Calculated properties

Compound & Symmetry & Case & Theory & Remark & Formation enthalpy [eV] \\
\hline
SiGe & No. 119 & neutral vacancy on the Ge sublattice (next to 2 Ge and 2 Si), 30-atom supercell, Si-rich conditions & r²SCAN & - & 3.5 \\
LaAsTe & No. 62 & neutral interstitial La, 24-site supercell, all Δμ = 0 relative to the elemental phases & r²SCAN & doubtful: it includes the strain energy of another functional's geometry & 2.8 \\
CaSbAsO$_6$ & No. 149 & neutral interstitial Cu atom, 27-site supercell, all Δμ = 0 relative to the elemental phases & GGA-PBE & doubtful: it includes the strain energy of another functional's geometry & 3.2 \\
Ge$_3$Si$_5$ & No. 160 & neutral vacancy on the Ge sublattice (site 3 of 3), 32-atom supercell, Si-rich conditions & GGA-PBE & - & 3.2 \\
columbite titania & - & neutral vacancy on the Ti sublattice, 24-atom supercell, O-rich conditions & GGA-PBE & - & 5.7 \\
ZrCoBi & F-43m & neutral Co vacancy, 48-atom cell, from the pure elements & RPBE & doubtful: it includes the strain energy of another functional's geometry & 1.2 \\
HfSiC$_2$ & No. 160 & neutral vacancy on the Si sublattice, 28-site supercell, all Δμ = 0 relative to the elemental phases & GGA-PBE & - & 6.4 \\
InAc$_3$ & No. 194 & neutral vacancy on the In sublattice, 24-atom supercell, Ac-rich conditions & r²SCAN & - & 2.0 \\
Au$_7$Cr & No. 225 & neutral Au antisite on the Cr site, 32-atom supercell, Cr-rich conditions & r²SCAN & doubtful: it includes the strain energy of another functional's geometry & 0.1 \\
Al$_3$BP$_4$ & No. 8 & neutral vacancy on the B sublattice, 32-site supercell, all Δμ = 0 relative to the elemental phases & PBE+D3(BJ) & doubtful: it includes the strain energy of another functional's geometry & 1.8 \\
Cu$_2$SeTe & No. 25 & neutral interstitial Se, 32-site supercell, all Δμ = 0 relative to the elemental phases & r2SCAN+D3(BJ) & doubtful & 1.7 \\
Sn$_2$TiHfS$_8$ & No. 12 & neutral vacancy on the S sublattice (next to 2 Sn and 1 Ti), 24-site supercell, all Δμ = 0 relative to the elemental phases & GGA-PBE & - & 0.9 \\
ZrMnO$_3$ & No. 148 & neutral interstitial H atom, 40-site supercell, all Δμ = 0 relative to the elemental phases & GGA-PBEsol & - & 1.9 \\
KH2PO3S & Cm & neutral O vacancy (next to 1 H), 32-atom cell, from the pure elements & r²SCAN & - & 3.6 \\
Mg$_2$GeO$_4$ (magnesium orthogermanate) & No. 164 & neutral vacancy on the Mg sublattice (site 2 of 2), 28-site supercell, all Δμ = 0 relative to the elemental phases & GGA-PBEsol & doubtful: it includes the strain energy of another functional's geometry & 10.2 \\
SnGeO$_4$ & No. 65 & neutral vacancy on the O sublattice (next to 2 Ge and 1 Sn), 24-site supercell, all Δμ = 0 relative to the elemental phases & RPBE & doubtful: it includes the strain energy of another functional's geometry & 2.8 \\